DFT results

- Al3B3N4P2 (P3m1): rev-vdW-DF2 density of states within about 0.4 eV of the Fermi energy 0.093 states/eV per atom
- S7Sn3TeTi (P3m1), +2.4% uniaxial strain along [11-20]: LDA (remark: doubtful: the average over energy may be far from the value at the Fermi level itself, and can even change the other way) density of states within about 0.4 eV of the Fermi energy 0.312 states/eV per atom
- intermetallic La3Ni2Sn7 (Cmmm): r2SCAN density of states within about 0.4 eV of the Fermi energy 0.396 states/eV per atom
- RuNi7Si8 (Cm): PBEsol density of states within about 0.4 eV of the Fermi energy 0.285 states/eV per atom